At the r2SCAN level, Nb3ZrCN3 in #6 ((001) in-plane biaxial strain of +2.4%) shows an electronic DOS in a window of about ±0.2 eV centered on the Fermi energy of 0.417 states/eV per atom. According to PBE, TaHf2NbSi4 in Pmmm has a volume of 16.7 A^3/atom. According to r2SCAN, PbZnS2 in #166 has a calculated minimum direct band gap of 1.375 eV. According to HSEsol, indium suboxide in #224 has a calculated VBM–CBM gap of 0.00 eV. According to LDA, W3MoS2Se6 in P3m1 (+1.6% biaxial strain in the (0001) plane) (remark: doubtful: the gap is so narrow that the bands may be inverted) has a harmonic mean of the directional hole effective masses of 0.948 m_0. According to PBEsol, Pb2BiVO6 in P4/mmm (at 12 GPa) (remark: not the ground state; doubtful) has a density of states at the Fermi level of 0.416 states/eV per atom. At the PBEsol level, Y3Sc4GaN8 in #47 (remark: without LO-TO splitting) shows a top zone-centre optical mode of 673 1/cm. At the PBE level, Cr4Os2B in Fd-3m shows an a of 11.08 Å.